First-principles data

[Boltzmann equation in r²SCAN+U] SrW2O6 (C2/m) (remark: without scattering by spins): κ_lat anisotropy ratio (max/min) at room temperature from BTE calculations using r2SCAN with a Hubbard U correction = 1.92, lattice thermal conductivity along the least conductive direction at room temperature (BTE, r2SCAN+U) = 3.02 W m⁻¹ K⁻¹, directionally averaged κL at room temperature (BTE, r2SCAN+U) = 4.68 W m⁻¹ K⁻¹, average lattice thermal conductivity at room temperature for a grain size of 20 nm (r2SCAN+U) = 2.4 W m⁻¹ K⁻¹